Q: What does r2SCAN give for C substituting for N (site 5 of 6) in Hf3Zr2TaN6 in P3m1 (1 in 24)?
A: The energy of substitution is 1.08 eV.

Q: What does r2SCAN+rVV10 give for Ti substituting for Ni in Ni3Si in Pm-3m (1 in 24)?
A: The energy of substitution is 0.08 eV.

Q: What does PBEsol give for Sn substituting for Al in HfCu2Al in P63/mmc (1 in 8)?
A: The energy of substitution is 0.32 eV.

Q: What does PBEsol give for K substituting for Rb (site 1 of 2) in Mo3Rb2As3 in P-6m2 (1 in 8)?
A: The energy of substitution is 0.08 eV.

Q: What does r2SCAN+D3(BJ) give for Ti substituting for Sc in GaInScN3 in Cc (1 in 6)?
A: The energy of substitution is 1.45 eV.

Q: What does r2SCAN+rVV10 give for Zn substituting for Ni in Ni4Ti3Ge2Si2 in C2/m (1 in 12) (remark: doubtful: it includes the strain energy of another functional's geometry)?
A: The energy of substitution is 1.51 eV.

Task: estimate the PBEsol result for Ba substituting for Sr in strontium yttrium oxide (SrY2O4) in Cmcm (1 in 4).
Answer: energy of substitution 0.43 eV

Q: What does PET-OMAD-S (machine-learned potential) give for Tl substituting for Hg (site 2 of 2) in ordered HgSn0.5Si0.5As2 in I-4 (1 in 8)?
A: The energy of substitution is 0.27 eV.

Q: What does PBEsol give for Ni substituting for Cu in CuUAs2 in P4/nmm (1 in 8)?
A: The energy of substitution is -0.67 eV.

Q: What does HSE06 give for Rb substituting for Ba in Pd4ScBa2Sb3 in C222 (1 in 6)?
A: The energy of substitution is 2.05 eV.

Q: What does r2SCAN+D4 give for Cl substituting for Se in La6As3TeSe2 in P-1 (1 in 6) (remark: doubtful: it includes the strain energy of another functional's geometry)?
A: The energy of substitution is 0.58 eV.

Task: estimate the PBEsol result for Ca substituting for Ba in Al3MnBa in Pm-3m (1 in 8).
Answer: energy of substitution 0.13 eV

Task: estimate the PBEsol result for Bi substituting for Sc (15-fold site) in Sc5Si3 in P63/mcm (1 in 20).
Answer: energy of substitution 1.58 eV

Task: estimate the r2SCAN result for Ag substituting for Pd in MoSi2-type PdTi2 (1 in 9).
Answer: energy of substitution 1.53 eV

Q: What does SevenNet-0 (machine-learned potential) give for Fe substituting for Pd in CuPd3SrB in P6/mmm (1 in 18)?
A: The energy of substitution is 1.24 eV.

Task: estimate the PBEsol result for Rh substituting for Si in dihafnium silicide (Hf2Si) in I4/mcm (1 in 8).
Answer: energy of substitution 1.32 eV